Computed values

[PBEsol] tetragonal Li4AgCl5 (space group I4/mmm): compression modulus = 38 GPa
[PBE] hexagonal ordered Mg0.5Zn0.5Se (space group P63mc): compression modulus = 50 GPa
[MACE-MPA-0 (machine-learned potential)] monoclinic Co2CuAl (space group C2/c): compression modulus = 157 GPa
[Stillinger-Weber (force field)] monoclinic Zn3CdS3Se (space group Cm): compression modulus = 79 GPa
[MACE-MPA-0 (machine-learned potential)] Co2CuAg (space group P-6m2): compression modulus = 148 GPa
[GFN1-xTB (tight binding)] rhombohedral Sn3Si4Ge7 (space group R3m): compression modulus = 67 GPa
[GFN1-xTB (tight binding)] triclinic In2Ga6P6SbAs (space group P1): compression modulus = 69 GPa
[PBEsol] hexagonal CoCu (space group P-6m2): compression modulus = 195 GPa
[PBEsol] orthorhombic ordered Sn0.5Si0.5O2 (space group C2221): compression modulus = 10 GPa
[PBE] InGaAlN3 (space group P3m1): compression modulus = 155 GPa
[PBE] rhombohedral Sc5Ga3O12 (space group R3): compression modulus = 173 GPa
[MACE-MPA-0 (machine-learned potential)] monoclinic Sn3Ge4Si2C (space group Cm): compression modulus = 61 GPa
[PET-MAD-S 1.6 (machine-learned potential)] rhombohedral MgPbSeTe (space group R3m): compression modulus = 46 GPa
[PBEsol] In3AlGa2N6 (space group P31m): compression modulus = 157 GPa
[MACE-MPA-0 (machine-learned potential)] orthorhombic Ti3CN2 (space group Immm): compression modulus = 285 GPa
[PET-MAD-S 1.6 (machine-learned potential)] monoclinic NaLaZnCd3P4 (space group Pm): compression modulus = 59 GPa